{"formula": "monoclinic NiFeAs", "sg": "Pm, No. 6", "xc": "r2SCAN", "density [g/cm³]": 8.17, "energy above the convex hull of competing phases [meV per atom]": 73, "cohesive energy E_c [eV per atom]": 4.18, "D(E_F) [per eV per atom]": 0.28}
{"formula": "AgCuAl2Te2Se2", "sg": "C2", "xc": "r2SCAN+rVV10", "density [g/cm³]": 5.18, "energy above the convex hull of competing phases [meV per atom]": 35, "cohesive energy E_c [eV per atom]": 3.68}
{"formula": "gamma-titanium monohydride", "sg": "P4_2/mmc, No. 131", "xc": "r2SCAN", "density [g/cm³]": 4.10, "energy above the convex hull of competing phases [meV per atom]": -9, "cohesive energy E_c [eV per atom]": 3.92, "D(E_F) [per eV per atom]": 0.44}
{"formula": "CdZn4Te4S", "sg": "Imm2", "xc": "r2SCAN+rVV10", "density [g/cm³]": 5.56, "energy above the convex hull of competing phases [meV per atom]": 28, "cohesive energy E_c [eV per atom]": 2.71}